BCl<sub>3</sub>* → BCl<sub>2</sub>* + Cl* on Rh(100) by rev-vdW-DF2 → d(B–Cl) at the transition state for the bond being cleaved 2.23 angstrom, transition-state imaginary-mode wavenumber with immobile slab atoms, sign dropped 172 cm-1, q<sub>ads</sub>(TS), net Bader charge -0.33 e, ZPE correction to the forward barrier -0.01 eV